Simulation summary

We ran hybrid DFT (HSE06) on the hafnium nickel silicide HfNi2Si2 (#139) (+1.5% uniaxial deformation along [100]) and found that its average DOS within approximately ±0.2 eV of the Fermi level is 0.317 states/eV per atom. When Sn3Ge12Si (R3m) is calculated with DFT (r2SCAN), the lattice constant a is 4.130 Å, the cell length c is 80.91 Å, the density ρ is 5.233 g/cm³ and the mean nearest-neighbour distance is 2.488 Å. When the Ni-Co-In compound NiCo6In (#123) (lattice fixed to that of NiCo6Al) is calculated with hybrid DFT (HSE06), the magnetic moment per atom is 1.39 μB/atom. We ran DFT (r2SCAN) on ordered Mg0.5Cd0.5Se (#166) and found that its calculated bandgap is 1.13 eV. We ran BEEF-vdW on the indium gallium selenide InGa2Se4 (#111) ((100) in-plane biaxial strain of -1.2%) and found that its average volume per atom is 29.3 A^3/atom. When SrB2MnO6 (R-3) (spins up-up-down) is calculated with vdW-DF2, the maximum local spin moment is 2.698 μB and the energy difference ΔE with respect to the FM-initialised solution is 2.985 meV per Mn atom. When HfTa (Pm-3m) (-2.25% biaxial strain in the (001) plane) is calculated with DFT (LDA), the frequency of the lowest Γ-point optical mode (negative values denote imaginary frequencies) is 141.0 1/cm. When Br14C20N4 (#2) (at 3 GPa) is calculated with HSE12, the calculated bandgap is 2.14 eV. When PuAl3 (Pm-3m) (+1.5% biaxial strain in the (001) plane) is calculated with vdW-DF-cx+SOC, the magnetic moment per atom is 0.00 μB/atom. When C14H14N4O4 (#2) ((100) in-plane biaxial strain of +1.5%) is calculated with rVV10 (remark: doubtful), the me* is 4.50 m_0. When the Ca-Au-Ga-Al compound Ca2Au2Ga3Al (#8) (+1.2% uniaxial deformation along [100]) is calculated with DFT (PBEsol), the average DOS within approximately ±0.2 eV of the Fermi level is 0.303 states/eV per atom, the total energy per atom referenced to zero strain is 0.902 meV per atom and the σ_uniaxial (tensile > 0) is 1.395 GPa. When CH5NO2 (Pc) (at 1 GPa) is calculated with MACE-MPA-0+D3(BJ) (machine-learned potential), the average volume per atom is 8.5 A^3/atom. When Cl3Si (#148) (at 1.5 GPa) is calculated with HSE06+D3, the lattice constant a is 6.044 Å, the cell length c is 20.19 Å, the density ρ is 2.096 g/cm³, the mean nearest-neighbour distance is 2.021 Å, the minimum distance from Cl to its nearest neighbors is 2.021 Å and the longest center-to-vertex distance in the Cl coordination polyhedron is 2.021 Å. We ran SevenNet-l3i5 (machine-learned potential) on Pb3Hg2S5 (C2/m) and found that its ΔEf is -0.32 eV per atom. We ran DFT (PBEsol) on Al6AsN5 (#157) and found that its bulk modulus B0 is 166 GPa. When the iron nickel boride Fe2NiB2 (#127) is calculated with SevenNet-0 (machine-learned potential), the average volume per atom is 8.5 A^3/atom. We ran DFT (PBEsol) on Cs2TlGaCl6 (P4/mmm) (on the lattice of Cs2TlInCl6) and found that its calculated bandgap is 0.00 eV. When C2N4O4S3 (C2/c) (at 3 GPa) is calculated with SCAN+rVV10, the hole effective mass (harmonic mean over directions) is 2.105 m_0. We ran AM05 on the La-Ga compound LaGa2 (#191) and found that its frequency of the lowest Γ-point optical mode (negative values denote imaginary frequencies) is 66.55 1/cm. When Cd2Zn3Te5 (I-4m2) is calculated with WC, the hole effective mass (harmonic mean over directions) is 0.165 m_0. When ordered Hf0.25Zr0.75P (#164) (sheared by +1.12% between the [11-20] and [1-100] axes) is calculated with DFT (r2SCAN), the mean nearest-neighbour distance is 2.607 Å, the minimum distance from P to its nearest neighbors is 2.566 Å and the longest center-to-vertex distance in the P coordination polyhedron is 2.735 Å. When hexagonal Al4C4Si (at 4.5 GPa) is calculated with hybrid DFT (HSE06), the lattice constant a is 3.245 Å, the cell length c is 21.49 Å, the density ρ is 3.120 g/cm³, the mean nearest-neighbour distance is 1.920 Å, the minimum distance from Al to its nearest neighbors is 1.892 Å and the longest center-to-vertex distance in the Al coordination polyhedron is 2.126 Å. In the lab, Al4C4Si (hexagonal, P63mc) at ambient pressure shows a density of 3.03 g/cm³. In the lab, Al4C4Si (hexagonal, P63mc) at ambient pressure shows a = 3.281, c = 21.67 Å (XRD). When Fe6Si (R-3m) (at 5 GPa) is calculated with OFR2, the average DOS within approximately ±0.2 eV of the Fermi level is 0.833 states/eV per atom, the spin polarization near the Fermi level is 21.50 % and the maximum local spin moment is 2.268 μB. When the Co-Pd-Ni compound CoPdNi (#44) ((001) in-plane biaxial strain of -0.8%) is calculated with EAM (force field), the average volume per atom is 12.4 A^3/atom.